DFT results

We ran r2SCAN+rVV10 on the In₂ZnSc (0 0 1) surface (No. 63) (9.9 Å film) and found that its density of states within about 0.2 eV of the Fermi level is 0.691 states/eV per atom.

When a neutral vanadium-on-germanium antisite defect (site 1 of 2) in RuV₁₂Ge₃ (No. 47) (32-atom cell, from the pure elements) is calculated with DFT (r2SCAN), the formation energy is 1.4 eV.

We ran DFT (r2SCAN) on a neutral oxygen interstitial defect in GaIn₂Sb₃ (No. 4) (24-atom cell) and found that its largest shift of a host atom is 0.528 Å.

When the ZnSi₂O₅ (0 0 1) surface (No. 63) (14.6 Å film) is calculated with DFT (r2SCAN), the ionization potential is 7.6 eV.

We ran DFT (PBEsol) on Si₁₁Ge (No. 5) and found that its volume is 18 Å³ per atom.

We ran rVV10 on Sn3Se4 (R-3m) and found that its volume is 28 Å³ per atom.

When Ta2W3Mo2 (R-3m) is calculated with hybrid DFT (HSE06), the density of states within about 0.2 eV of the Fermi level is 0.327 states/eV per atom.

When sulfur-site tellurium (next to 3 Ga) in ordered Ga₀.₈₇₅Al₀.₁₂₅Se₀.₇₅S₀.₂₅ (No. 156) (1 in 6) is calculated with SCAN0, the calculated widest gap near the Fermi level is 2.593 eV and the calculated gap between filled and empty levels is 2.593 eV.